At the r²SCAN+rVV10 level, an inhibitor layer of methoxytrimethylsilane (bound by SiMe3(OMe) + H* → SiC3H9* + CH4O) on amorphous SiO2 with 4.1 OH per nm² (1.45 nm² cell) (remark: this method missed its lab check on layers' densities and losses; one patch of a glass that a learned potential made; the slab has a lower form; this layer may not form) shows a saturation coverage θ_sat (filled until no sites remain or further molecules gain over 0.5 eV less than the first) of 2.8 molecules per nm².